First-principles data

Task: estimate the DD-PBE0 on HSE06 geometries result for Nb_Si in quartz (silica) (P3221) (charge 0, spin 1/2, about C2 symmetry, nucleus: Nb with 4 O at 1.89 to 1.90 Å, part of the defect and with the most spin) (remark: transition-metal guests' couplings missed their lab check; much of the isotropic part may be the PAW potential's error; the PAW potential put a test molecule's isotropic part far off; the orbital term is left out, and may be large).
Answer: isotropic HFCC of niobium-93 169 MHz

Task: estimate the PBEsol on HSE06 geometries result for Nb_Si in silicon-I (charge 0, spin 1/2, about D2d symmetry, nucleus: Nb with 4 Si at 2.51 to 2.52 Å, part of the defect and with the most spin) (remark: transition-metal guests' couplings missed their lab check; much of the isotropic part may be the PAW potential's error; the PAW potential put a test molecule's isotropic part far off; the orbital term is left out, and may be large).
Answer: isotropic HFCC of niobium-93 21.5 MHz